Calculated properties

a free-standing (211) film of 5 cation layers cut from antipolar orthorhombic (Pbca) Hf0.5Zr0.5O2, indexed on a 10.0 × 5.2 × 5.1 Å cell, Hf and Zr in alternate planes, at -3% biaxial strain, bare
functional: one-shot HSE06 on r2SCAN+rVV10 orbitals and geometries
remark: this method missed its lab check; the k-mesh can miss a band edge
bulk-referenced IP of the surface with the higher vacuum energy: 8.48 eV
bulk-referenced ionization potential on the side with the lower vacuum level: 7.81 eV

unsupported 6-cation-layer HfO2 (001) slab cleaved from the tetragonal P42/nmc phase, indexed with a = 3.6 Å, b = 3.6 Å, c = 5.2 Å, coverage of 4 H2O per 25 Å² on each surface
functional: HSE06 on r2SCAN+rVV10 geometries
remark: not checked against measurements; it may have no barrier to the lower form; some molecules are loosely bound and turn easily; sensitive to the arrangement of H; only metastable; the k-mesh can miss a band edge
E_vac − E_VBM averaged over both surfaces: 8.18 eV
E_vac − E_CBM averaged over both faces: 2.00 eV
calculated energy band gap (counting any surface states): 6.18 eV